According to r²SCAN+rVV10, ordered IrSeBr0.5Cl0.5 in Pmm2, orthorhombic has a bulk layer spacing d of 7.43 angstrom and a minimum interlayer atom–atom distance of 3.60 angstrom.